Simulation summary

formula; space group; functional; remark; energy of mixing from Si and Ge in the Fd-3m structure [meV/atom]
SiGe3; P-4m2; PBE0; doubtful: it includes the strain energy of another functional's geometry; 9.411